DFT results

compound	space group	case	theory	remark	result
RbBeSb	P6̄m2	on the lattice of KBeSb	rSCAN	-	calculated band gap 1.04 eV
CsScSeTe	R3m	-	MACE-MPA-0 (machine-learned potential)	without LO-TO splitting	highest zone-center phonon frequency 237 cm⁻¹
zirconium disulfide	Pbca	-	PBEsol	-	volume 19.3 Å³ per atom
LaAl₂Si₂	P3̄m1	-	r²SCAN	-	volume 21.8 Å³ per atom
BiSbS₂Te	P2/m	-	vdW-DF2	-	formation energy -0.26 eV per atom
Ca₂SrI₆	P6̄2m	-	HSE06	-	volume 36.6 Å³ per atom
GaAl₂As₂Sb	Imm2	+2.4% biaxial strain in the (010) plane	BEEF-vdW	-	volume 26.8 Å³ per atom
RuAl5	P-62m	-	r²SCAN	-	volume 14.6 Å³ per atom
RhPt₂Si	C2/m	-	r2SCAN-L	doubtful: it includes the strain energy of another functional's geometry	formation energy -0.45 eV per atom
epsilon-InSe	P-6m2	+1% uniaxial strain along [11-20]	MACE-MPA-0+D3(BJ) (machine-learned potential)	-	lowest optical phonon at the zone centre (negative if imaginary) 16.73 cm⁻¹
HfIr3	Pm-3m	-	SOGGA	-	formation energy -0.80 eV per atom
4H-silicon carbide	-	+1% biaxial strain in the (10-10) plane, other dimensions held	PET-MAD-S 1.6 (machine-learned potential)	-	energy relative to the unstrained cell 3.291 meV/atom; mean in-plane stress, positive in tension 5.073 GPa
VBiTe	Pmn2₁	-	HSE06	not the ground state	net magnetic moment 0.95 μB per atom
V2Pd	Fmmm	-	HSE06	without LO-TO splitting	highest zone-center phonon frequency 315 cm⁻¹
HfZr₂S₂Se₄	P3m1	+1.5% biaxial strain in the (0001) plane	r2SCAN+D3(BJ)	-	volume 25.0 Å³ per atom
Zr₃Se₄Te₂	P3̄m1	-	r2SCAN+D3(BJ)	-	volume 27.3 Å³ per atom